Computed values

Ga<sub>2</sub>PN in P-4m2, No. 115; PBE; energy of mixing from GaP and GaN in the F-43m structure 229.2 meV/atom